BeSnPAs (Cc) / HSE06 / computed band gap E_g 1.39 eV
Cr3Si-type Nb3Si, uniaxial [001] strain of +2.4% / HSE06 / computed band gap E_g 0.00 eV; vs experiment: unstrained Nb3Si (A15, Pm-3n): band gap 0 eV (a metal, no gap)